First-principles data

When LaYGe2 (Amm2) is calculated with DFT (r2SCAN), the average interband dielectric loss factor ε″ over the 800–2500 nm band is 20.